{"formula": "Co2TiSi", "case": "(110) slab, ~8 Å thick, outermost Co replaced by Ni", "xc": "SOGGA", "remark": "doubtful", "max. atomic spin moment m_s [Bohr magnetons]": 0.788}
{"formula": "trirutile Bi2MgO6", "case": "(001)-oriented surface, 9.8 Å slab", "xc": "LDA", "CBM depth below vacuum [eV]": 6.70}
{"formula": "ZnRh3La2P4", "sg": "P-4m2", "case": "neutral missing P atom (site 2 of 3), 30-site supercell, all Δμ = 0 relative to the elemental phases", "xc": "HSE06", "remark": "doubtful: it includes the strain energy of another functional's geometry", "formation energy E_f [eV]": 1.98}
{"formula": "hexagonal La2O2S", "case": "(11-20)-oriented surface, 6.0 Å slab", "xc": "LDA", "valence band maximum below the vacuum level [eV]": 4.10}
{"formula": "Y2Ge2Bi", "sg": "P4/mbm", "case": "neutral missing Y atom, 30-site supercell, all Δμ = 0 relative to the elemental phases", "xc": "PET-OMat-S (machine-learned potential)", "formation energy E_f [eV]": 2.59}
{"formula": "Ca5Al4", "sg": "C2/m", "case": "neutral Ca vacancy (7-fold site), 36-atom cell, Al-rich", "xc": "r2SCAN", "formation energy E_f [eV]": 2.13}
{"formula": "NiIrY2", "sg": "Amm2", "xc": "TM", "remark": "doubtful: it includes the strain energy of another functional's geometry", "formation energy [eV atom⁻¹]": -0.52}
{"formula": "ordered Ge0.8Si0.2", "sg": "I41/amd", "case": "neutral missing Si atom, 50-atom supercell", "xc": "HSE06", "remark": "doubtful", "net spin magnetisation per cell [Bohr magnetons]": 2}
{"formula": "SnGe3", "sg": "I-42d", "case": "(110) surface, 4.2 Å film, hydrogen-capped", "xc": "r2SCAN", "CBM depth below vacuum [eV]": 3.08}
{"formula": "ordered Sn2CdTe1.5S1.5", "sg": "Amm2", "xc": "PBEsol", "DOS near E_F (about ±0.4 eV) [states/eV per atom]": 0.205}
{"formula": "Zr5C3N2", "sg": "C2/m", "case": "Nb substituting for Zr (site 3 of 3), 1 in 15", "xc": "r2SCAN", "DOS near E_F (about ±0.4 eV) [states/eV per atom]": 0.242}
{"formula": "RhTa", "sg": "P2/m", "case": "(001)-oriented surface, 11.3 Å slab", "xc": "r2SCAN", "DOS near E_F (about ±0.2 eV) [states/eV per atom]": 0.675}
{"formula": "Sn2BeMgAs4", "sg": "I-4", "xc": "r2SCAN", "remark": "doubtful", "electron band mass [m0]": 0.09}
{"formula": "In3Sc4Mg", "sg": "Pmma", "xc": "r2SCAN", "DOS near E_F (about ±0.4 eV) [states/eV per atom]": 0.735}
{"formula": "HfPt2S3Se3", "sg": "Cm", "case": "sheet, 2 layers", "xc": "HSE03", "remark": "doubtful", "CBM depth below vacuum [eV]": 4.89}
{"formula": "Co5NiPt4", "sg": "Cmmm", "xc": "r2SCAN", "magnetic moment per atom [μ_B/atom]": 1.24}
{"formula": "ZrMn2Pd9", "sg": "P4/mmm", "xc": "r2SCAN", "DOS near E_F (about ±0.4 eV) [states/eV per atom]": 0.651, "spin polarisation in the vicinity of the Fermi level [%]": -4.02, "max. atomic spin moment m_s [Bohr magnetons]": 4.093}
{"formula": "V2MoFe", "sg": "Pmma", "xc": "vdW-DF", "remark": "doubtful: it includes the strain energy of another functional's geometry", "formation energy [eV atom⁻¹]": -0.10}
{"formula": "Ga3Ni2Mn", "sg": "P4/mmm", "case": "(110)-oriented surface, 7.7 Å slab", "xc": "r2SCAN", "surface energy σ [J/m2]": 1.24}
{"formula": "InZnPd2", "sg": "P4/mmm", "case": "substitutional Mg on the In site, sublattice concentration 1/8", "xc": "r2SCAN", "DOS near E_F (about ±0.4 eV) [states/eV per atom]": 0.357}
{"formula": "CuAg4", "sg": "Cmcm", "case": "(100)-oriented surface, 5.9 Å slab", "xc": "HSEsol", "remark": "doubtful: it includes the strain energy of another functional's geometry", "surface energy σ [J/m2]": 1.12}
{"formula": "Ru3Nb", "sg": "P63/mmc", "xc": "SevenNet-l3i5 (machine-learned potential)", "mean atomic volume [Å³/atom]": 15.0}
{"formula": "AlGa2Zr", "sg": "I-4m2", "case": "(100)-oriented surface, 3.9 Å slab", "xc": "HISS", "remark": "doubtful: it includes the strain energy of another functional's geometry", "surface energy σ [J/m2]": 1.74}
{"formula": "CdZnMgS2Se", "sg": "Cc", "xc": "r2SCAN", "mean separation ⟨d⟩ between magnesium and its 4 closest neighbors [Å]": 2.474, "mean separation ⟨d⟩ between zinc and its 4 closest neighbors [Å]": 2.372}